[r2SCAN+rVV10] orthorhombic zinc tin nitride (Pna21): density = 6.59 g/cm³, formation energy with respect to competing phases = -107 meV/atom, E_coh per atom = 3.84 eV atom⁻¹
[r2SCAN+rVV10] In3SbTe3 (Cm): density = 5.60 g/cm³, formation energy with respect to competing phases = 29 meV/atom, E_coh per atom = 2.95 eV atom⁻¹
[r2SCAN+U+rVV10] V2BrClF4 (P2/m): density = 3.48 g/cm³, formation energy with respect to competing phases = 35 meV/atom
[DFT-r2SCAN] NiFe3Na4As4 (P-42m): density = 4.63 g/cm³, formation energy with respect to competing phases = 3 meV/atom, E_coh per atom = 3.28 eV atom⁻¹
[DFT-r2SCAN] CaTiSiF2 (P3m1): density = 3.23 g/cm³, formation energy with respect to competing phases = 680 meV/atom, E_coh per atom = 4.82 eV atom⁻¹
[DFT-r2SCAN] HfAlLaSrO6 (R3): density = 7.17 g/cm³, formation energy with respect to competing phases = 41 meV/atom, E_coh per atom = 6.87 eV atom⁻¹
[DFT-r2SCAN] GeBPN4 (I212121): density = 4.65 g/cm³, E_coh per atom = 5.10 eV atom⁻¹
[DFT-r2SCAN] Ir3CsTe8 (C2/m): density = 7.56 g/cm³, formation energy with respect to competing phases = 47 meV/atom, E_coh per atom = 3.76 eV atom⁻¹, electronic DOS g(E_F) = 0.41 per eV per atom
[r2SCAN+rVV10] BiNaSe2 (R-3m): density = 6.13 g/cm³, formation energy with respect to competing phases = -77 meV/atom, E_coh per atom = 3.13 eV atom⁻¹ [measured: BiNaSe2 (NaCl type, disordered cations, Fm-3m): density = 6.4 g/cm³ (powder, pycnometer)]
[DFT-r2SCAN] Bi6Ba5O18 (C2/c): density = 7.71 g/cm³, formation energy with respect to competing phases = 9 meV/atom, E_coh per atom = 4.42 eV atom⁻¹, electronic DOS g(E_F) = 0.09 per eV per atom
[rev-vdW-DF2] SnLi3Ge2 (Cmmm): density = 4.53 g/cm³, formation energy with respect to competing phases = 23 meV/atom, electronic DOS g(E_F) = 0.31 per eV per atom
[r2SCAN+rVV10] NbKS2 (P-6m2): density = 4.09 g/cm³, formation energy with respect to competing phases = 6 meV/atom, E_coh per atom = 4.88 eV atom⁻¹
[DFT-r2SCAN] PdNi6 (R-3): density = 9.69 g/cm³, formation energy with respect to competing phases = 34 meV/atom, E_coh per atom = 4.54 eV atom⁻¹, electronic DOS g(E_F) = 1.19 per eV per atom
[optB86b-vdW] Sb2Te2I (I4/mmm): density = 5.91 g/cm³, formation energy with respect to competing phases = 77 meV/atom, electronic DOS g(E_F) = 0.28 per eV per atom
[DFT-r2SCAN] Be2Li5B2 (P-3m1): density = 1.33 g/cm³, E_coh per atom = 2.96 eV atom⁻¹, electronic DOS g(E_F) = 0.124 per eV per atom
[DFT-r2SCAN] Co4Fe3Mn (Im-3m): density = 8.27 g/cm³, formation energy with respect to competing phases = -2 meV/atom, E_coh per atom = 4.75 eV atom⁻¹, electronic DOS g(E_F) = 0.17 per eV per atom